First-principles data

With r2SCAN, we obtain for monoclinic DySCl (space group P21/c) a stiffness matrix element C11 of 84.0 GPa, a stiffness matrix element C12 of 42.7 GPa, a stiffness matrix element C13 of 32.4 GPa, a stiffness matrix element C22 of 113 GPa, a stiffness matrix element C23 of 48.2 GPa and a stiffness matrix element C33 of 111 GPa.

Calculations on Y5NiRh4 (space group P4/mmm) with r2SCAN yield a stiffness matrix element C11 of 157 GPa, a stiffness matrix element C12 of 84.2 GPa, a stiffness matrix element C13 of 89.3 GPa, a stiffness matrix element C33 of 152 GPa, a stiffness matrix element C44 of 37.8 GPa and a stiffness matrix element C66 of 35.2 GPa.